We ran r2SCAN+rVV10 on a substrate-free HfO₂ film with a thickness of 12 cation layers, cut parallel to the (011) plane of the polar Pca21 crystal (polar axis: c, supercell: 1×2, negative-to-positive face transfer: 1 O²⁻ per 74 Å²) (remark: not checked against measurements) and found that its mean M–(μ_2-O) bond distance on the face with negative bound charge is 2.01 Å, its average partial charge (Bader) of O with cation coordination number 2 at the negative polar surface is -1.27 e, its mean M–(μ_3-O) bond distance on the face with negative bound charge is 2.11 Å and its average partial charge (Bader) of O with cation coordination number 3 at the negative polar surface is -1.31 e. We ran r2SCAN+rVV10 on a freestanding (011)-oriented antipolar Pbca Hf₀.₅Zr₀.₅O₂ thin film with a thickness of 7 cation layers (indexed with a = 10.0 Å, b = 5.2 Å, c = 5.1 Å, alternating Hf/Zr layers, no adsorbates) (remark: not checked against measurements) and found that its mean cation–O bond length for 2-coordinate O on the lower-vacuum-level side is 2.01 Å, its mean net Bader charge of O with 2 nearest-neighbor cations at the face with the lower E_vac is -1.26 e, its mean cation–O bond length for 3-coordinate O on the lower-vacuum-level side is 2.14 Å and its mean net Bader charge of O with 3 nearest-neighbor cations at the face with the lower E_vac is -1.32 e.